Simulation summary

G₀W₀@r2SCAN gives Cs2RbBr3 (P4/mmm) (start: r²SCAN) a minimum direct G0W0 band gap (r2SCAN starting point) of 7.28 eV and an E_g,dir − E_g (G0W0 on r2SCAN) of 0.03 eV.
r2SCANh predicts that CuAlPN3 (Cc) has a cell volume per atom of 10 Å^3/atom.
r2SCAN+rVV10 predicts that Tl2Te3 (dithallium tritelluride) (C2/c) has a density of 7.88 g/cm³, a decomposition energy ΔE_d (compound minus competing phases) of -3 meV atom⁻¹ and a crystal binding energy relative to isolated atoms of 2.67 eV/atom. Experimentally, Tl2Te3 (monoclinic, Cc) has a density of 7.988 g/cm³ (X-ray density, X-ray diffraction).
DFT (PBE) predicts that TaRhB (Pnma) has a bulk modulus of 280 GPa.
DFT (r2SCAN) predicts that GdB2 (Fd-3m) has a maximum local magnetic moment of 7.01 μ_B, a magnetization of 2.32 T, a magnitude of the spin polarization at the Fermi level of 22 % and an energetic preference for ferromagnetism over the lowest-lying alternative ordering of 6 meV per magnetic atom.
r2SCAN+U gives Na2FeO3 (C2) a maximum local magnetic moment of 3.95 μ_B, a magnetization of 0.00 T and an energetic preference for ferromagnetism over the lowest-lying alternative ordering of -1.5 meV per magnetic atom.
r2SCAN+rVV10 predicts that Rb2Mn3Te4 (Ibam) has a total magnetic moment per atom of 0.0 μB/atom.
r2SCAN+rVV10 predicts that CaMn2N2 (P-3m1) has a total magnetic moment per atom of 0.0 μB/atom.
r2SCAN+U predicts that K3V4F13 (I4/mmm) has a total magnetic moment per atom of 0.0 μB/atom.
PBE0 predicts that NaTaF6 (sodium hexafluorotantalate) (Fm-3m) has a total magnetic moment per atom of 0.0 μB/atom.
DFT (r2SCAN) predicts that GdMn2H6 (F-43m) has a bulk modulus of 93 GPa.
r2SCAN+rVV10 predicts that Li5CuBi2 (I-42d) has a total magnetic moment per atom of 0.0 μB/atom.
DFT (r2SCAN) predicts that La2CrO6 (C2/c) has an enthalpy of formation of -3.0 eV/atom.
DFT (r2SCAN) gives Fe7ZnAs8 (Pbam) a density of 7.06 g/cm³, a decomposition energy ΔE_d (compound minus competing phases) of 89 meV atom⁻¹, a crystal binding energy relative to isolated atoms of 3.60 eV/atom and a D(E_F) of 0.53 per eV per atom.
DFT (r2SCAN) gives Tl2CaF4 (Pbam) a density of 6.51 g/cm³, a decomposition energy ΔE_d (compound minus competing phases) of 51 meV atom⁻¹ and a crystal binding energy relative to isolated atoms of 4.24 eV/atom.
DFT (r2SCAN) gives ScAlC (P4/nmm) a bulk modulus of 123 GPa.
r2SCAN+rVV10 predicts that BaRuP (P4/nmm) has a total magnetic moment per atom of 0.0 μB/atom.
PBE0 gives LiLu2O3(OH) (R3m) a computed bandgap energy of 5.8 eV.
DFT (PBE) predicts that Rb2MnI6 (Fm-3m) has a cell volume per atom of 42 Å^3/atom.
hybrid DFT (HSE06) gives CsRb2TaS4 (P213) a total magnetic moment per atom of 0.0 μB/atom.
r2SCAN+U gives NaCo3F8 (P-1) a total magnetic moment per atom of 0.3 μB/atom.
hybrid DFT (HSE06) gives Bi2ScGaO6 (R3) a computed lowest direct bandgap of 4.20 eV.
DFT (r2SCAN) predicts that Ti2Nb3Al15 (Immm) has a total magnetic moment per atom of 0.0 μB/atom.
DFT (r2SCAN) predicts that LiTbMgHg4 (Amm2) has a density of 10.96 g/cm³, a decomposition energy ΔE_d (compound minus competing phases) of 28 meV atom⁻¹ and a D(E_F) of 0.31 per eV per atom.